Simulation summary

Q: What does r²SCAN+rVV10 give for SbI3(01-12)/CuInSe2(101)?
A: The work of separation W_sep is 0.26 J m⁻², the smallest cross-interface atomic separation is 2.64 angstrom and the interface dipole potential step ΔV is -0.19 eV.